DFT results

Calculations on a (001)-oriented distorted antiperovskite Ca3NAs surface (d_slab = 13.3 Å) with PBE+D3(BJ) yield an ionization potential (IP) of 2.00 eV.
Calculations on neutral V_{Ca} in calcium nitride fluoride in R-3m (pure-element reservoirs, 28-atom supercell) with DFT (PBE) yield an E_f of 4.38 eV.
Calculations on the Al-Cu compound AlCu in R-3m with DFT (PBEsol) yield an a of 2.748 Å and a length of lattice vector c of 12.23 Å.
Calculations on a (10-10)-oriented hexagonal Ni3Sn surface (d_slab = 9.1 Å) with DFT (PBEsol) yield an E_surf of 1.58 J m-2.
With HSEsol, we obtain for a (11-20)-oriented PbSnSeTe surface in R3m (d_slab = 8.8 Å) an electron affinity (EA) of 3.76 eV.
Calculations on Na3AsS2Se2 in P2_1 with vdW-DF2 yield a mean atomic volume of 25.9 Å3/atom.
Calculations on Bi_{Si} (site 1 of 2) in Ta6Ni16Si7 G phase (on 1 of 7 sublattice sites) with r2SCAN meta-GGA yield an average DOS within approximately ±0.4 eV of the Fermi level of 0.677 states/eV per atom.
Calculations on TaVSb2O10 in Cm with PET-MAD-S 1.6 (machine-learned potential) (remark: doubtful: the cell and its end members may not have kept one structure) yield a TaSbO5–VSbO5 mixing energy (Pm endmembers as reference) of -1.046 meV per atom.